In experiments on Ti2Nb (phase not stated), the band gap is 0 eV (a metal, no gap). Within r2SCAN, Ti2Nb (space group P6/mmm) is found to have a calculated electronic band gap of 0.00 eV. Within r2SCAN+rVV10, CdI (space group Pnnm) is found to have a calculated electronic band gap of 2.00 eV. Within DD-r2SCANH with spin-orbit coupling, LiMgGeSi2N5 (space group P2_1) is found to have a calculated electronic band gap of 5.87 eV. Within HSE06, BSb (space group F-43m) is found to have a calculated electronic band gap of 1.22 eV. Within HSE06, La4MgAl2SiO12 (space group R-3) is found to have a calculated electronic band gap of 5.42 eV. SrS2O6 (space group R-3) was studied in G0W0 with spin-orbit coupling, where its calculated electronic band gap equals 8.49 eV. HfZr3O8 (space group I-42m) was studied in HSE06, where its calculated electronic band gap equals 5.83 eV. TlBaGaTe5 (space group I4/mcm) was studied in HSE06, where its calculated electronic band gap equals 0.24 eV. Within r2SCAN+U, YNi2ScO7 (space group Imma) is found to have a calculated electronic band gap of 0.89 eV. Within HSE06, triniobium octaiodide (Nb3I8) (space group P3m1) is found to have a calculated electronic band gap of 0.98 eV. In the lab, Sn2S3 (Pnma) shows a band gap of 1.1 eV. Within HSE06, ottemannite tin sesquisulfide (space group Pnma) is found to have a calculated electronic band gap of 1.24 eV. K6Mg3As4S12 (space group I-43d) was studied in HSE06, where its calculated electronic band gap equals 3.10 eV. Within r2SCAN+rVV10, Sc14Os3Te8 (space group P4/mnc) is found to have a calculated electronic band gap of 0.00 eV. Within HSE06, BeThO3 (space group Pm-3m) is found to have a calculated electronic band gap of 4.01 eV. Within HSE06, SiPF7 (space group Pmn2_1) is found to have a calculated electronic band gap of 7.67 eV. When Ag2ZnGeS4 (tetragonal, I-42m) is measured, the band gap is 2.5 eV. kesterite Ag2ZnGeS4 was studied in HSE06, where its calculated electronic band gap equals 2.15 eV. Within r2SCAN+rVV10, Hf2Sb3 (space group P4/nmm) is found to have a calculated electronic band gap of 0.00 eV. NaLiMnTe2 (space group P3m1) was studied in r2SCAN+rVV10, where its calculated electronic band gap equals 1.81 eV. Within evGW0, MgSn4Te5 (space group I4/m) is found to have a calculated electronic band gap of 0.41 eV. Within HSE06, Hg3GeTe5 (space group C2221) is found to have a calculated electronic band gap of 0.89 eV. LiZrPdIn (space group F-43m) was studied in HSE06, where its calculated electronic band gap equals 0.84 eV. Within r2SCANh, LiTaOF4 (space group P4/n) is found to have a calculated electronic band gap of 6.30 eV. BeGaNS (space group Pca21) was studied in DD-r2SCANH with spin-orbit coupling, where its calculated electronic band gap equals 4.70 eV. Ba2Zn2BrF7 (space group P2_1/m) was studied in DD-r2SCANH with spin-orbit coupling, where its calculated electronic band gap equals 7.41 eV.